formula & space group & case & theory & maximum first-shell Al–neighbour separation r$_{max}$ [Å] & perpendicular strain ε$_{⊥}$ along the (001) normal [%] \\
\hline
orthorhombic Ga$_{2}$AlAs$_{3}$ & Imm2 & under biaxial strain of -1% in the (001) plane & GGA-PBEsol & 2.451 & 0.936 \\